First-principles data

| formula | symmetry | theory | remark | electrical resistivity due to phonon scattering at 373 K, current along a [micro-ohm cm] | ρb(373 K), phonon-limited [micro-ohm cm] | ρph along the c axis at 373 K [micro-ohm cm] | directionally averaged electron-phonon resistivity at 373 K [micro-ohm cm] |
|---|---|---|---|---|---|---|---|
| orthorhombic ScGe | Cmcm, orthorhombic | r²SCAN + Boltzmann transport | this method missed its lab check | 79.8 | 42.6 | 14.3 | 28.3 |